Computed values

We ran GW (G₀W₀@r2SCAN) on InGeO<sub>3</sub> in P-31m, no. 162 and found that its computed smallest direct gap is 3.76 eV, its VBM quasiparticle weight Z is 0.78, its QP renormalization factor Z<sub>CBM</sub> is 0.82, its computed E<sub>gap</sub> with SO coupling is 3.52 eV and its computed minimum vertical band gap in the presence of SOC is 3.76 eV. When Sc<sub>2</sub>In<sub>3</sub>PuTe<sub>6</sub> in C2/m, no. 12 is calculated with hybrid DFT (HSE06), the computed smallest direct gap is 0.40 eV. When Rb<sub>2</sub>CuGeCl<sub>5</sub> in Cmc2<sub>1</sub>, no. 36 is calculated with hybrid DFT (HSE06), the computed smallest direct gap is 2.86 eV and the computed E<sub>gap</sub> with SO coupling is 2.77 eV. When C<sub>3</sub>H<sub>7</sub>NS in P2<sub>1</sub>2<sub>1</sub>2<sub>1</sub>, no. 19 is calculated with r2SCAN+rVV10, the computed smallest direct gap is 2.92 eV. When KAgScBr<sub>6</sub> in C2, no. 5 is calculated with r2SCAN+rVV10, the computed smallest direct gap is 0.51 eV. We ran hybrid DFT (HSE06) on Sr4AsPBr2 in P2/m and found that its computed smallest direct gap is 2.08 eV and its computed E<sub>gap</sub> with SO coupling is 2.04 eV. When Ba<sub>2</sub>As<sub>3</sub> in P2<sub>1</sub>/c, no. 14 is calculated with hybrid DFT (HSE06), the computed smallest direct gap is 1.28 eV and the computed E<sub>gap</sub> with SO coupling is 1.18 eV. When Ba<sub>3</sub>OTe<sub>2</sub> in Pnma, no. 62 is calculated with hybrid DFT (HSE06), the computed smallest direct gap is 2.46 eV, the computed E<sub>gap</sub> with SO coupling is 2.29 eV and the computed minimum vertical band gap in the presence of SOC is 2.29 eV.